Computed values

RPBE//rev-vdW-DF2 gives the reaction cyclo[C(CH2CH3)CHCH(O)CHCH]* → cyclo[C(CHCH3)CHCH(O)CHCH]* + H* on Ru(10-11) a reaction barrier measured from the adsorbed reactant of 0.25 eV. RPBE//rev-vdW-DF2 gives CH3C* dissociation to CH2C* + H* over Si-terminated HfSi(210) (lattice constants b < c < a) a reaction barrier measured from the adsorbed reactant of 0.65 eV. rev-vdW-DF2 predicts that the surface reaction Ta(NH)I2(ads) → Ta(HI)NI(ads) on N-terminated ε-TaN(10-11) (remark: this method missed its lab check) has a reaction barrier measured from the adsorbed reactant of 2.58 eV. RPBE//rev-vdW-DF2 gives the surface reaction Al(CH3)3_ads → Al(CH3)2_ads + CH3_ads over Rh(111) a reaction barrier measured from the adsorbed reactant of 0.02 eV and an E_TS − E(gas-phase reactant) of -0.84 eV. RPBE//rev-vdW-DF2 predicts that the reaction SiOCH(CH3)2* → CH3CH(CH3)O* + Si* on Si-terminated C49-TiSi2(021) (axes a < c < b) has a reaction barrier measured from the adsorbed reactant of 1.02 eV. rev-vdW-DF2 predicts that the surface reaction AlH(N(CH3)2)(ads) → Al(N(CH3)2)(ads) + H(ads) on Mo(110) (remark: this method missed its lab check; a bond is so stretched that an adsorbate may be little more than its pieces) has a reaction barrier measured from the adsorbed reactant of 0.01 eV. RPBE//rev-vdW-DF2 gives HCl* → Cl* + H* on Si-terminated NbSi2(10-12) (remark: the saddle has no imaginary mode on a rigid slab; the saddle is mainly another motion than the bond's breaking) a reaction barrier measured from the adsorbed reactant of 0.12 eV and an E_TS − E(gas-phase reactant) of 0.14 eV. optB88-vdW//rev-vdW-DF2 gives the reaction CoCp(CO)2* → CoCp(CO)* + CO* on Al/Co-terminated CoAl(110) (remark: the same calculation in rev-vdW-DF2 missed its lab check; the program warned about an electronic state; it probably has a faster way to split) a reaction barrier measured from the adsorbed reactant of 0.02 eV and an E_TS − E(gas-phase reactant) of -2.81 eV. rev-vdW-DF2 gives the reaction Al(CH3CH(CH2)CH3)2(acac)* → Al(CH3CH(CH2)CH3)2* + acac* on Al/Ni-terminated NiAl(110) (acac: acetylacetonate) (remark: this method missed its lab check; only an estimate, as no saddle converged) a reaction barrier measured from the adsorbed reactant of 1.05 eV and an E_TS − E(gas-phase reactant) of -0.16 eV. optB88-vdW//rev-vdW-DF2 predicts that the reaction AlH2(acac)* → AlH(acac)* + H* on Al-terminated θ-CuAl2(001) (acac: acetylacetonate) (remark: the same calculation in rev-vdW-DF2 missed its lab check; the surface itself rearranges) has a reaction barrier measured from the adsorbed reactant of 0.85 eV. optB88-vdW//rev-vdW-DF2 gives the RhSi(011) surface reaction cyclo[CH2CH2CH2CHCH]* → cyclo[CH2CH2CHCHCH]* + H* (MnP-type phase, silicon termination, unit cell with b < a < c) (remark: the same calculation in rev-vdW-DF2 missed its lab check) a reaction barrier measured from the adsorbed reactant of 0.79 eV and an E_TS − E(gas-phase reactant) of -0.37 eV. rev-vdW-DF2 gives CHNH2(a) → CHNH(a) + H(a) on the Si-terminated (110) face of Mo3Si (remark: this method missed its lab check) a reaction barrier measured from the adsorbed reactant of 1.18 eV.